{"formula": "clean hexagonal La₂O₃(0001)", "case": "F atom (bonded to 3 La of the surface) of reacted ClF3 (split into ClF (on La) and 2 × F (on La)), adsorbed at a surface density of 0.83 × 10¹⁴ per cm²", "xc": "PBEsol ΔSCF on r2SCAN+rVV10 geometries", "remark": "not checked against measurements; other products may be lower; a little less sure, as it converged slowly", "core-level F 1s binding-energy shift (relative to F bonded to Cl in gaseous ClF3, a mean over 3 such atoms) [eV]": -5.01}
{"formula": "In on Al's site near the interface of Al2O3 on As-terminated In0.5Ga0.5As(001)", "case": "0.4 Å into the amorphous Al₂O₃ from interface 1, the upper (001) face of In₀.₅Ga₀.₅As terminated in arsenic, at a site bonded to 4 oxygen atoms", "xc": "DFT-HSE06", "remark": "one site in one model", "net spin moment (charge state -1) [μB]": 1, "length of the In atom's shortest bond, to O (charge state -1) [Å]": 2.080, "intrinsic atomic orbital (IAO) charge of the In atom (charge state -1) [e]": 0.71, "largest Hirshfeld spin of one atom, on In (charge state -1) [μB]": 0.34}